formula  case  theory  remark  result
clean molybdenum (110) surface  reaction C5H13O2Si* + H2O → C5H14O3Si + H* at a full inhibitor layer of trimethoxy(propyl)silane (bound by Si(nPr)(OMe)3 → SiC5H13O2* + CH2O* + ½ H2; 2.0 per nm²), 1.54 nm² cell  optB88-vdW//r²SCAN+rVV10  r2SCAN+rVV10 missed its lab check on layers' densities and losses; a higher saddle may lie on the way; a lower path may exist  activation barrier (from the adsorbed state) 2.11 eV; transition-state energy (relative to the separated reactants) 1.63 eV
amorphous InGaZnO$_{4}$ with no terminating surface groups  reaction GaMe3 → GaMe2* + Me* (dissociative adsorption), 1.16 nm² cell  r²SCAN+rVV10  this method missed its lab check on barriers; no saddle was found; one patch of a glass that a learned potential made; the barrier from the intact adsorbed state is unknown  activation barrier (from the start of the path) 0.00 eV
amorphous Si3N4 with 4.3 NH2 and 4.3 NH per nm², carrying the product of Ru(chd)(CO)3 → Ru(chd)(CO)2* + CO  reaction Ru(chd)(CO)2* + H2 → RuH(CO)2(chd·H)* (and then RuC8H10O2 leaves to the gas), 1.16 nm² cell  optB88-vdW//r²SCAN+rVV10  not checked against measurements; its edge-sharing tetrahedra may be unusually reactive; one patch of a glass that a learned potential made; the slab has a lower form  activation barrier (from the adsorbed state) 0.87 eV; transition-state energy (relative to the separated reactants) 0.65 eV; reaction energy (from the separated reactants to the adsorbed products) 0.04 eV; reaction energy (from the separated reactants to the separated products) 0.88 eV; desorption energy of the gaseous product 0.85 eV
adsorbate-free Si(100) with p(2×2) dimer buckling  reaction SiH4 → SiH3* + H*, 1.18 nm² cell  optB88-vdW//r²SCAN+rVV10  r2SCAN+rVV10 missed its lab check on barriers; a lower path may exist  activation barrier (from the adsorbed state) 0.36 eV; transition-state energy (relative to the separated reactants) -0.06 eV
clean Si(001)-(2×1) with one Sn substituted at the closest like top-layer site that is not bonded to the reaction site  reaction GeH4(g) → GeH3* + H* (dissociative adsorption) at the two atoms of one dimer (bare Si and bare Si), 2.36 nm² cell  HSE06-D3(BJ)//r²SCAN+rVV10  r2SCAN+rVV10 missed its lab check on barriers  activation barrier (from the adsorbed state) 0.35 eV; transition-state energy (relative to the separated reactants) -0.16 eV; reverse barrier 2.25 eV
α-cristobalite SiO2(101) with 4.9 single silanols per nm²  reaction Ge-O-H* + Hf(NMe2)4 → Ge-O-Hf(NMe2)3* + HNMe2 (next cycle's ligand exchange; following O-H* + GeCl4 → O-GeCl3* + HCl and then O-GeCl3* + H2O → O-GeCl2(OH)* + HCl and then O-GeCl2(OH)* + H2O → O-GeCl(OH)2* + HCl and then O-GeCl(OH)2* + H2O → O-Ge(OH)3* + HCl; the grafted Ge is bonded to one O of the surface), 1.63 nm² cell  r²SCAN+rVV10  this method missed its lab check on barriers; a barrierless path may exist; a lower path may exist  activation barrier (from the adsorbed state) 0.26 eV; transition-state energy (relative to the separated reactants) -1.29 eV; reverse barrier (from the adsorbed products) 0.06 eV
hydroxylated MgO(111) bearing 13.1 bridging OH groups per nm²  reaction O-H* + HfCl4 → O-HfCl3* + HCl (first ligand exchange), 0.91 nm² cell  r²SCAN+rVV10  this method missed its lab check on barriers  activation barrier (from the adsorbed state) 0.49 eV; transition-state energy (relative to the separated reactants) -2.03 eV; reverse barrier (from the adsorbed products) 0.44 eV
otherwise clean silicon (001)-(2×1) surface whose top atomic layer is germanium  reaction BH* → B* + H* (decomposition of an adsorbed fragment; the group's H moves to a surface Ge atom that is three or more bonds from its site) bridging neighbouring atoms of two dimers in one row (Ge and Ge), 2.36 nm² cell  r²SCAN+rVV10  this method missed its lab check on barriers; a lower path may exist; a spin crossing wasn't calculated; a state with two lone dangling bonds may have a lower, spin-polarized form; the reference surface relaxed to a lower form; the surface rearranged as it relaxed  activation barrier 2.58 eV
TiN(111), with a full layer of NH in the places of the next N  etch step *NH + HBr(g) → Br (held as an anion, near the surface but with no covalent bond to it) + *NH-H (HBr splitting its H-Br bond), 0.93 nm² cell  r²SCAN+rVV10  not checked against measurements; no saddle was found  activation barrier (from the start of the path) 0.00 eV
model native oxide of Cu: Cu$_{2}$O(100), bridging OH coverage 5.6 per nm²  reaction O-H* + RuCp2 → O-Ru(C5H5)* + CpH (RuCp2 = bis(cyclopentadienyl)ruthenium), 1.43 nm² cell  r²SCAN+rVV10  this method missed its lab check on barriers  activation barrier (from the adsorbed state) 2.15 eV; transition-state energy (relative to the separated reactants) 1.25 eV
bixbyite In$_{2}$O$_{3}$(111) ALD starting surface with 3.4 bridging hydroxyls (OH) per nm²  reaction O-H* + MoO2Cl2 → O-MoO2Cl* + HCl (first ligand exchange), 1.78 nm² cell  HSE06-D3(BJ)//r²SCAN+rVV10  r2SCAN+rVV10 missed its lab check on barriers; a more strongly bound state lies off this path  activation barrier (from the adsorbed state) 0.72 eV; overall barrier (largest rise from any state to a later one, desorption included) 0.85 eV
a-Al$_{2}$O$_{3}$ (7.2 OH/nm²) bearing O-WCl$_{4}$* from O-H* + WCl$_{5}$ → O-WCl$_{4}$* + HCl  reaction WCl4* + H2 → WHCl3* + HCl, 1.11 nm² cell  optB88-vdW//r²SCAN+rVV10  not checked against measurements; one patch of a glass that a learned potential made; the precursor's own reaction is doubtful; the slab has a lower form  activation barrier (from the adsorbed state) 0.98 eV; transition-state energy (relative to the separated reactants) 1.01 eV; reaction energy (from the separated reactants to the adsorbed products) 0.53 eV; reaction energy (from the separated reactants to the separated products) 1.05 eV; desorption energy of the gaseous product 0.52 eV
(2×1)-reconstructed Ge(100) surface with each dimer atom capped by a single H  etch step (*Ge)2(*GeH)GeF + H2O(g) → (*Ge)2GeF(OH) + *GeH2 (H2O breaking the Ge-Ge dimer bond), 1.28 nm² cell  HSE06-D3(BJ)//r²SCAN+rVV10 with a ωB97M-V cluster correction  r2SCAN+rVV10 missed its lab check on barriers  activation barrier (from the adsorbed state) 1.14 eV; transition-state energy (relative to the separated reactants) 0.79 eV; reverse barrier 1.10 eV
clean ruthenium (0001) surface  reaction C6H6N* + H2O → aniline + OH* at a full inhibitor layer of aniline (bound by aniline → C6H6N* + ½ H2; 1.9 per nm²), 1.57 nm² cell  r²SCAN+rVV10  this method missed its lab check on layers' densities and losses  activation barrier (from the adsorbed state) 0.08 eV; transition-state energy (relative to the separated reactants) -0.90 eV; reaction energy (from the separated reactants to the adsorbed products) -1.00 eV; reaction energy (from the separated reactants to the separated products) 2.12 eV; reaction energy (from the separated reactants to the separated products, with the surface annealed) 1.93 eV; desorption energy of the gaseous product 3.12 eV
chlorinated monoclinic HfO2(-111), with 2.3 terminal Cl and 6.9 bridging Cl per nm²  etch step *HfCl2 + HCl(g) → *HfCl2-Cl + H (on 1 O) (HCl splitting its H-Cl bond), at a site where one Hf atom starts bonded to O at 1.98, O at 2.03, O at 2.06, O at 2.17, O at 2.31, Cl at 2.42, Cl at 2.73 Å, 1.31 nm² cell  rev-vdW-DF2//r²SCAN+rVV10  not checked against measurements; includes the strain of a crowded layer  activation barrier (from the adsorbed state) 2.20 eV; transition-state energy (relative to the separated reactants) 1.94 eV; reverse barrier 0.09 eV; overall barrier (largest rise from any state to a later one) 2.20 eV
amorphous Si2N2O with 1.7 NH2, 3.4 OH and 3.4 NH per nm²  reaction O-H* + Si2H6 → O-SiH3* + SiH4, 1.18 nm² cell  ωB97M-V//r²SCAN+rVV10  r2SCAN+rVV10 missed its lab check on barriers; its edge-sharing tetrahedra may be unusually reactive; one patch of a glass that a learned potential made; the slab has a lower form  activation barrier (from the adsorbed state) 1.79 eV; transition-state energy (relative to the separated reactants) 1.24 eV
hydroxylated β-Ga2O3(010), with 5.8 terminal OH and 5.8 bridging OH per nm²  reaction O-H* + Sn(tBu)(NMe2)3 → O-Sn(tBu)(NMe2)2* + HNMe2 (first ligand exchange), 1.37 nm² cell  ωB97M-V//r²SCAN+rVV10  r2SCAN+rVV10 missed its lab check on barriers; other bonds change too  activation barrier (from the adsorbed state) 0.25 eV; transition-state energy (relative to the separated reactants) -1.12 eV; reverse barrier (from the adsorbed products) 0.24 eV
clean InP(001) with the (2×4) mixed-dimer reconstruction  reaction GaCl3(g) → GaCl2* + Cl* (dissociative adsorption; GaCl2 goes to the P atom and Cl to the In atom) at the two atoms of one dimer (bare In and bare P), 2.77 nm² cell  RPBE//r²SCAN+rVV10  r2SCAN+rVV10 missed its lab check on barriers; the saddle may be that of another motion  activation barrier (from the adsorbed state) 0.32 eV; transition-state energy (relative to the separated reactants) -0.99 eV; reverse barrier -0.03 eV; overall barrier (largest rise from any state to a later one) 0.35 eV
clean tungsten (110) surface  reaction Mo(C6H6)2 → C12H11Mo* + H* (by C-H scission) at a full inhibitor layer of butanethiol (bound by BuSH → C4H9* + S* + ½ H2; 2.7 per nm²), 1.48 nm² cell  optB88-vdW//r²SCAN+rVV10  not checked against measurements; from a constrained structure, not a true saddle; the inhibitors move aside, over an unknown barrier; the top may be a constrained point on the way into the layer; the true top may be higher  activation barrier (from the adsorbed state) 1.77 eV
amorphous Si$_{30}$B$_{8}$O$_{72}$ (borosilicate glass, 4 B : 15 Si)  reaction Si-O + HF → Si-F + H-O of one molecule with one Si-O bond, at the bond with the lowest transition state found  rev-vdW-DF2 on r²SCAN+rVV10 geometries  barely checked against measurements; the glass is a bond-switching model; probably about 0.2 eV too low, to judge by coupled cluster on molecules  activation barrier (from the molecule's lowest state beside the bond) 1.08 eV
bare Cu(111)  reaction SiMe2(nBu)(NMe2) → SiMe2(nBu)* + NMe2* (SiMe2(nBu)(NMe2) = butyl(dimethylamino)dimethylsilane), 1.48 nm² cell  optB88-vdW//r²SCAN+rVV10  r2SCAN+rVV10 missed its lab check on barriers  activation barrier (from the adsorbed state) 1.92 eV; transition-state energy (relative to the separated reactants) 0.77 eV
otherwise H-covered 4H-SiC(000$\bar{1}$)  reaction SiCl4(g) → SiCl3* + Cl* (dissociative adsorption) at two neighbouring top atoms (bare C and bare C), 0.98 nm² cell  r²SCAN+rVV10  this method missed its lab check on barriers; a spin crossing wasn't calculated  activation barrier (from the adsorbed state) 1.14 eV; transition-state energy (relative to the separated reactants) 0.74 eV; reverse barrier 3.24 eV; overall barrier (largest rise from any state to a later one) 1.14 eV
otherwise unpassivated In$_{0.5}$Ga$_{0.5}$As(110) surface  reaction CH3* + H* → CH4(g) (recombinative desorption) at two bonded surface atoms (Ga-CH3 and As-H), 1.46 nm² cell  ωB97M-V//r²SCAN+rVV10  r2SCAN+rVV10 missed its lab check on barriers; a higher saddle may lie on the way; one random arrangement of the alloy  activation barrier 1.77 eV; reverse barrier (from the adsorbed products) 2.14 eV
Si(001)-2×1:H with one Sb substituent at the partner site of the first atom's dimer  reaction H* + H* → H2(g) (recombinative desorption) at neighbouring atoms of two dimers in one row (Si-H and Si-H), no H on Sb, 2.36 nm² cell  rev-vdW-DF2//r²SCAN+rVV10  r2SCAN+rVV10 missed its lab check on barriers  activation barrier 2.10 eV; reverse barrier (from the adsorbed products) -0.07 eV; overall barrier (largest rise from any state to a later one, desorption included) 2.25 eV